Simulation summary

Task: estimate the DFT (PBEsol) result for monoclinic SnPbLi2S2Se2 [P2, monoclinic] (+1.5% biaxial strain in the (001) plane).
Answer: theoretical band-gap energy 1.57 eV

Q: What does MACE-MPA-0 (machine-learned potential) give for scheelite-type LaAsO4?
A: The volume is 13.7 A^3/atom.

Task: estimate the DFT (PBEsol) result for orthorhombic NiCo3Ta2Si4 [C222, orthorhombic] (on the lattice of Hf2Co3NiSi4).
Answer: theoretical band-gap energy 0.00 eV

Task: estimate the DFT-LDA result for tetragonal Pt2PuSi2 [P4/nmm, tetragonal] (+1.5% biaxial strain in the (001) plane) (remark: not the ground state).
Answer: density of states within about 0.2 eV of the Fermi energy 2.394 states/eV per atom, spin polarization near EF 79.55 % and highest spin moment of any atom 5.020 μB

Task: estimate the r2SCAN meta-GGA result for cubic In4Ir [Im-3m, cubic].
Answer: incompressibility 85 GPa

Q: What does HSE06+D3(BJ) give for rhombohedral In3Te4 [R-3m, rhombohedral] (+2.25% shear strain between [11-20] and [0001])?
A: The theoretical band-gap energy is 0.00 eV.

Task: estimate the r²SCAN+D3(BJ) result for triclinic C2H18CdN2O12S2 [P-1, triclinic] (+1.6% biaxial strain in the (001) plane, other dimensions held) (remark: doubtful).
Answer: hole effective mass mh* harmonically averaged over directions 4.420 m0

Q: What does MACE-MPA-0 (machine-learned potential) give for trigonal AlIn3NSb3 [P3m1, trigonal]?
A: The E_f is 0.12 eV atom⁻¹.